Crystal  Symmetry  Case  Method  Remark  Result
ZrMoN2  R-3m, rhombohedral  keeping the TiMoN2 lattice  optB88-vdW  -  DOS near EF (about ±0.2 eV) 0.435 states/eV per atom; mean Fermi speed 6.132 10⁵ m/s
Mg2SnPCl3  P4/mmm, tetragonal  -  LDA  -  DOS near EF (about ±0.2 eV) 0.144 states/eV per atom
BaAl4  I4/mmm, tetragonal  -  RPBE  -  DOS near EF (about ±0.2 eV) 0.266 states/eV per atom
ordered Sn0.5Ge0.5  P63/mmc, hexagonal  -  LAK  doubtful  DOS near EF (about ±0.2 eV) 0.427 states/eV per atom
Fe2PtPd3Ni2  Pmm2  +1.6% biaxial strain in the (001) plane, other dimensions held  PBEsol  -  DOS near EF (about ±0.2 eV) 0.865 states/eV per atom; spin polarization around the Fermi energy -58.88 %; max. atomic spin moment ms 3.165 Bohr magnetons; strain energy Es 8.985 meV atom⁻¹; average in-plane normal stress (+ tensile, − compressive) 6.835 GPa
Hf2TaS5Se  Cm, monoclinic  -  r2SCAN  -  DOS near EF (about ±0.2 eV) 0.281 states/eV per atom
AsVSe4  P-6m2  -  LDA  -  DOS near EF (about ±0.2 eV) 0.460 states/eV per atom; spin polarization around the Fermi energy -17.95 %; max. atomic spin moment ms 0.945 Bohr magnetons
ordered Zr0.25Ti0.75N  Cmmm, orthorhombic  +0.8% (001) biaxial strain  PBE  -  DOS near EF (about ±0.2 eV) 0.436 states/eV per atom; strain energy Es 2.148 meV atom⁻¹; average in-plane normal stress (+ tensile, − compressive) 4.215 GPa
NiRu  P4/mmm, tetragonal  -  PBEsol  -  DOS near EF (about ±0.2 eV) 1.371 states/eV per atom; Voigt–Reuss–Hill shear modulus 133.5 GPa; polycrystalline Young's modulus (Hill) 346.8 GPa; C11 438.2 GPa; C12 211.9 GPa; C13 228.9 GPa
AgCuAl  P3m1, trigonal  -  LDA  -  DOS near EF (about ±0.2 eV) 0.297 states/eV per atom; mean Fermi speed 9.262 10⁵ m/s
HfZrWC  P-6m2, hexagonal  uniaxial [0001] strain of -3%, laterally clamped  RPBE  -  DOS near EF (about ±0.2 eV) 0.857 states/eV per atom; strain energy Es 13.13 meV atom⁻¹; stress along the uniaxial loading direction (positive for tension) -8.977 GPa
GeSiCSn  R3m, rhombohedral  -  SCAN  -  DOS near EF (about ±0.2 eV) 0.352 states/eV per atom; mean Fermi speed 8.511 10⁵ m/s
Li4CuInSn2  R-3m, rhombohedral  -  PBEsol  -  DOS near EF (about ±0.2 eV) 0.313 states/eV per atom
TiTaC2  R-3m, rhombohedral  -  RPBE  -  DOS near EF (about ±0.2 eV) 0.294 states/eV per atom; mean Fermi speed 6.855 10⁵ m/s
BaAg2Ga  R-3m, rhombohedral  under biaxial strain of +1.5% in the (0001) plane, other dimensions fixed  PBE+D4  -  DOS near EF (about ±0.2 eV) 0.584 states/eV per atom
Mo3Se4  -  2D form  SCAN  -  DOS near EF (about ±0.2 eV) 0.528 states/eV per atom
Ta3Nb3Pb2  Pmm2  -  PW91  -  DOS near EF (about ±0.2 eV) 1.200 states/eV per atom
Fe2Co4TlGa  R-3m  -  r2SCAN  doubtful  DOS near EF (about ±0.2 eV) 0.555 states/eV per atom; spin polarization around the Fermi energy -38.72 %
ordered Zr0.4Ti0.6N  R-3m, rhombohedral  at 4.5 GPa  revPBE  -  DOS near EF (about ±0.2 eV) 0.386 states/eV per atom
Ti2MoN3  P-3m1  -  LDA  -  DOS near EF (about ±0.2 eV) 0.511 states/eV per atom
InSbS4  Cmmm, orthorhombic  at 2 GPa  PBE+D3(BJ)  doubtful  DOS near EF (about ±0.2 eV) 0.224 states/eV per atom
CoIr2NiSi4  Pm, monoclinic  -  PBEsol  -  DOS near EF (about ±0.2 eV) 0.303 states/eV per atom
omega-phase Ti  -  -  PBE  -  DOS near EF (about ±0.2 eV) 0.980 states/eV per atom; mean Fermi speed 2.190 10⁵ m/s
PtCoSi2  P4/mmm, tetragonal  -  LDA (VWN)  -  DOS near EF (about ±0.2 eV) 0.607 states/eV per atom; mean Fermi speed 5.149 10⁵ m/s